DFT results

orthorhombic Mg1 Sn1 Zn1 Zr1 (Pmmm, orthorhombic)
functional: r²SCAN
remark: metallic, and in good metals electrons carry most of the heat
electronic thermal conductivity from the Wiedemann–Franz law at 300 K: 65 W m-1 K-1
B/G: 1.49
longitudinal wave velocity: 5.06 km/s
speed of sound (transverse waves): 3.01 km/s
v_m: 3.34 km/s
Debye temperature θ_D: 369 K
minimum phonon thermal conductivity: 0.85 W m-1 K-1

cubic La3Ga5O12 (lanthanum gallium garnet) (Ia-3d, cubic)
functional: HSE06
calculated E_g: 4.77 eV

trigonal Ba1 La1 Rh2 Sb2 (P-3m1, trigonal), antimony-121 Mössbauer spectra
functional: r2SCAN+rVV10
isomer shift at Sb nuclei (InSb standard): 1.59 mm/s
quadrupolar coupling constant at the Sb nucleus: -0.70 mm/s

(Br3)(AsF6) (P-1)
functional: r2SCAN+rVV10 shifted to the HSE06 gap
index of refraction at 51° to the a-axis for a wavelength of 589 nm: 1.51
n(589 nm) at 45° from the b axis: 1.75
principal index of refraction at λ = 589 nm with vibration direction 32° from c: 2.09

rhombohedral Cr1 Se6 Ti3 (R-3, rhombohedral)
functional: HSE06
calculated direct gap E_g^dir: 0.58 eV

monoclinic Ag1 Bi1 F6 Tl2 (C2/m, monoclinic)
functional: r2SCAN + SOC
spin splitting ΔE_VB: 0.00 meV
linear spin-splitting coefficient for holes: 0.00 eV Å
conduction-electron spin splitting: 0.00 meV
coefficient α of the linear-in-k spin splitting in the conduction band: 0.00 eV Å

tetragonal Ca1 Cs2 Mg1 Sb2 (P-4m2, tetragonal)
functional: r2SCAN+rVV10
electron mass m* in the basal (ab) plane: 0.22 m_0
electron effective mass along the c axis: 0.45 m_0

rhombohedral Cr1 Mo2 O6 V1 (R3, rhombohedral)
functional: HSE06
calculated direct gap E_g^dir: 2.05 eV

Cs2PbICl3 (I4mm)
functional: r²SCAN
r²SCAN bandgap excluding SOC: 2.89 eV

hexagonal Co4 Pt1 V1 (P6/mmm, hexagonal)
functional: r²SCAN
reflectance at a wavelength of 450 nm: 63 %
reflectance at a wavelength of 550 nm: 61 %
reflectance at a wavelength of 633 nm: 61 %
reflectance at a wavelength of 650 nm: 61 %

tetragonal Ag1 Al1 I4 (I-4, tetragonal)
functional: r2SCAN+rVV10
Bader volume averaged over Ag sites: 25.2 Å³
Bader volume averaged over Al sites: 6.8 Å³
Bader volume averaged over I sites: 49.6 Å³

cubic Br6 Fr2 K1 Tl1 (Fm-3m, cubic)
functional: r2SCAN+rVV10
formation energy: -1.46 eV per atom

tetragonal Li2 O1 Sb1 Sc1 (P4/mmm, tetragonal)
functional: r²SCAN
n(O 2p) per atom summed over filled states: 5.2
centre of gravity of the occupied O 2p states with respect to the Fermi energy: -4.56 eV

triclinic C10H14MnO9 (P-1, triclinic)
functional: r2SCAN+rVV10
calculated E_g: 2.83 eV

tetragonal Fe1 In1 O6 Te1 (P4_2nm, tetragonal)
functional: r2SCAN+U shifted to the HSE06 gap
refractive index n (λ → ∞): 2.05
optical permittivity ε_opt: 4.19
n at 589 nm: 2.11
optical birefringence (λ → ∞): 0.089
birefringence at a wavelength of 589 nm: 0.089
reciprocal dispersive power: 21

K3LiP2O7 (C2221)
functional: r²SCAN
n(K 3p) per atom summed over filled states: 6.0
normalized first moment of the occupied K 3p projected density of states about the VBM: -11.32 eV
n(P 3p) per atom summed over filled states: 1.1
normalized first moment of the occupied P 3p projected density of states about the VBM: -4.68 eV
n(O 2p) per atom summed over filled states: 5.1
normalized first moment of the occupied O 2p projected density of states about the VBM: -2.30 eV